## HfNbMo4 (space group Cmmm)
r²SCAN results
R at λ = 450 nm: 60 %
R at λ = 550 nm: 59 %
R at λ = 633 nm: 59 %
R at λ = 650 nm: 60 %

## Li2VF5·H2O (space group P-1)
r²SCAN+U results
E_hull: 25 meV/atom
density: 2.70 g/cc

## C14H24LiP (space group P-1)
r²SCAN+rVV10 results
E_hull: 101 meV/atom
cohesive energy: 4.35 eV per atom
density: 1.13 g/cc

## BaAl2O4 (barium aluminate) (space group P6_322)
r²SCAN results
hole effective mass mh* in the (001) plane: 19 mₑ
mh* (∥ c): 1.5 mₑ

## Ba2Au4ZnGe3 (space group P-4m2)
r²SCAN results
nearest-neighbour Au–Ge distance: 2.64 Å
nearest-neighbour Au–Zn distance: 2.64 Å
nearest-neighbour Ba–Au distance: 3.50 Å

## Ca2EuIrO6 (space group R-3)
r²SCAN results
EFG tensor eigenvalue Vzz for Ca: 3.51 ×10²¹ V/m²
EFG asymmetry (Ca): 0.00
size of the Ca NMR quadrupolar coupling CQ: 3.46 MHz
highest zero-field quadrupole resonance frequency of the Ca nuclei: 0.742 MHz
EFG tensor eigenvalue Vzz for O: 7.15 ×10²¹ V/m²
EFG asymmetry (O): 0.22

## Nb2CrMn (space group P4/mmm)
r²SCAN results
size of the Cr NMR quadrupolar coupling CQ: 4.16 MHz
highest zero-field quadrupole resonance frequency of the Cr nuclei: 2.08 MHz
EFG tensor eigenvalue Vzz for Mn: -1.09 ×10²¹ V/m²
EFG asymmetry (Mn): 0.00
size of the Mn NMR quadrupolar coupling CQ: 8.66 MHz
highest zero-field quadrupole resonance frequency of the Mn nuclei: 2.60 MHz

## Ag2Zn3F8 (space group C2/m)
r²SCAN results
shear modulus: 8.1 GPa
modulus of elasticity in tension: 23.3 GPa
transverse contraction ratio: 0.44
density: 5.20 g/cc
bulk modulus B: 62.6 GPa
universal anisotropy factor AU: 9.0

## Y8BiAs3Te4 (space group R-3m)
r²SCAN+rVV10 results
imaginary dielectric function ε2 (interband only) at 0.5 eV: 14
imaginary dielectric function ε2 (interband only) at 0.75 eV: 5.6
imaginary dielectric function ε2 (interband only) at 1 eV: 7.1
imaginary dielectric function ε2 (interband only) at 1.25 eV: 4.9
imaginary dielectric function ε2 (interband only) at 1.5 eV: 3.2
imaginary dielectric function ε2 (interband only) at 2 eV: 4.9

## SrLaAsO (space group Pmc21)
r²SCAN+rVV10 shifted to the HSE06 gap results
index of refraction for a-polarized light (589 nm): 2.86
refractive index at 589 nm for light polarized along b: 2.73
refractive index along the c axis at 589 nm: 3.22

## CsK2ZnF6 (space group P2_1/c)
r²SCAN results
nearest-neighbour Zn–F distance: 1.91 Å
nearest-neighbour K–F distance: 2.58 Å
nearest-neighbour Cs–F distance: 2.78 Å

## NbVCSe2 (space group P3m1)
r²SCAN+rVV10 results
ρ × λ (worst axis): 418 ×10⁻¹⁶ Ω m²